Computed values

bare (001) facet of the β polymorph of Mo₂N, ordered monolayer of the carboxylic acid C5H10O2 (R-COOH → RCOO* + ½ H2, R = butyl), 1-molecule cell, 5.54 molecules/nm² | BEEF-vdW on rev-vdW-DF2 geometries (remark: not checked against measurements; r2SCAN+rVV10's magnetism here may be an artefact) | work function Φ of the uncoated substrate 4.06 eV
unmodified platinum (111), ordered monolayer of the carboxylic acid C12H25NO2 (R-COOH → RCOO* + ½ H2, R = 11-aminoundecyl), 1-molecule cell, 3.75 molecules/nm² | optB88-vdW on rev-vdW-DF2 geometries (remark: not checked against measurements; noisy by about 0.05 eV) | work function Φ of the uncoated substrate 6.00 eV